Calculated properties

Calculations on CuAlCr4S8 in F-43m with DFT-r2SCAN yield a highest phonon frequency of 450 cm-1, a highest longitudinal phonon frequency at gamma of 444 cm-1, a mean phonon frequency of 260 cm-1, a Debye temperature of the mean phonon frequency of 498 K, a widest phonon gap of 19 cm-1 and a zero point energy of 48.3 meV/atom.
With DFT-r2SCAN, we obtain for triclinic CuIn2S3Se in P1 a highest phonon frequency of 320 cm-1, a mean phonon frequency of 173 cm-1, a Debye temperature of the mean phonon frequency of 332 K, a widest phonon gap of 50 cm-1, a zero point energy of 32.2 meV/atom and an isochoric specific heat at 298 K of 0.347 J/(g K).
With r²SCAN+rVV10, we obtain for trigonal Bi4MgTe7 in P-3m1 a highest phonon frequency of 234 cm-1, a highest longitudinal phonon frequency at gamma of 234 cm-1, a mean phonon frequency of 91 cm-1, a Debye temperature of the mean phonon frequency of 174 K, a widest phonon gap of 7 cm-1 and a zero point energy of 16.9 meV/atom.
Calculations on hexagonal InPdY in P-62m with DFT-r2SCAN yield a highest phonon frequency of 188 cm-1, a mean phonon frequency of 114 cm-1, a Debye temperature of the mean phonon frequency of 219 K, a widest phonon gap of 0 cm-1, a zero point energy of 21.2 meV/atom and an isochoric specific heat at 298 K of 0.235 J/(g K).
Calculations on Tl5Te2Cl in I4/mcm with r²SCAN+rVV10 (remark: has imaginary modes; may be too low, without LO-TO splitting) yield a highest phonon frequency of 146 cm-1.
Calculations on monoclinic Ca2InO6Os in P21/c with DFT-r2SCAN yield a highest phonon frequency of 754 cm-1, a mean phonon frequency of 331 cm-1, a Debye temperature of the mean phonon frequency of 635 K, a widest phonon gap of 65 cm-1, a zero point energy of 61.6 meV/atom and an isochoric specific heat at 298 K of 0.411 J/(g K).
With DFT-r2SCAN, we obtain for AgPdO(PO4) in P-1 (remark: may be too low, without LO-TO splitting) a highest phonon frequency of 1050 cm-1.
Calculations on rhombohedral AlB2GaO6 in R-3 with DFT-r2SCAN yield a highest phonon frequency of 1437 cm-1, a highest longitudinal phonon frequency at gamma of 1437 cm-1, a mean phonon frequency of 589 cm-1, a Debye temperature of the mean phonon frequency of 1130 K, a widest phonon gap of 291 cm-1 and a zero point energy of 109.6 meV/atom.
Calculations on rhombohedral Ba2FN in R-3m with DFT-r2SCAN yield a highest phonon frequency of 436 cm-1, a highest longitudinal phonon frequency at gamma of 436 cm-1, a mean phonon frequency of 141 cm-1, a Debye temperature of the mean phonon frequency of 271 K, a widest phonon gap of 0 cm-1 and a zero point energy of 26.2 meV/atom.
Calculations on Ba3Ge6O12N2 in P-3 with DFT-r2SCAN yield a highest phonon frequency of 882 cm-1, a highest longitudinal phonon frequency at gamma of 882 cm-1, a mean phonon frequency of 372 cm-1, a Debye temperature of the mean phonon frequency of 713 K, a widest phonon gap of 146 cm-1 and a zero point energy of 69.1 meV/atom.
Calculations on orthorhombic ordered Hg0.5Cd0.5Se in Pmn21 with r²SCAN+rVV10 (remark: may be too low, without LO-TO splitting) yield a highest phonon frequency of 194 cm-1.
With r²SCAN+rVV10, we obtain for hexagonal AgNd3Se7Si in P63 a highest phonon frequency of 456 cm-1, a highest longitudinal phonon frequency at gamma of 452 cm-1, a mean phonon frequency of 150 cm-1, a Debye temperature of the mean phonon frequency of 288 K, a widest phonon gap of 168 cm-1 and a zero point energy of 27.9 meV/atom.